Computed values

## triclinic Zn6SiGe2O12 (P1, triclinic)
rigid-ion Morse (force field) results
bulk modulus: 129 GPa

## NiZnGeO4 (Cmcm)
PBEsol results
remark: not the ground state
bulk modulus: 158 GPa

## monoclinic ordered Sc3BiSe5.5S0.5 (Pm, monoclinic)
PET-OMat-S (machine-learned potential) results
bulk modulus: 52 GPa

## hexagonal Ca2Cu3Zn (P6_3/mmc, hexagonal)
PBEsol results
bulk modulus: 68 GPa

## Cd3ZnSSe3 (Amm2)
Stillinger-Weber (force field) results
bulk modulus: 60 GPa

## tetragonal ordered Zn0.5Cd0.25Hg0.25Te (I-42m, tetragonal)
SevenNet-0+D3(BJ) (machine-learned potential) results
bulk modulus: 46 GPa

## triclinic Cd2SnPbPAs3 (P1, triclinic)
BEEF-vdW results
bulk modulus: 43 GPa

## CsZnInCl6 (P312)
PET-OMat-S (machine-learned potential) results
bulk modulus: 16 GPa

## tetragonal YPd4Ga8 (I4/mmm, tetragonal)
PBEsol results
bulk modulus: 122 GPa

## tetragonal La2Sc2Ge2N (I4/mmm, tetragonal)
PBEsol results
bulk modulus: 85 GPa

## tetragonal Mg2La3In (P4/mmm, tetragonal)
MACE-MPA-0 (machine-learned potential) results
bulk modulus: 41 GPa

## La2AlGaO6 (P21/c)
HSE06 results
bulk modulus: 189 GPa